DFT results

At the r2SCAN level, Al$_2$MnGe in Cmcm, no. 63 (remark: doubtful: it includes the strain energy of another functional's geometry) shows an energy of formation of -0.06 eV per atom.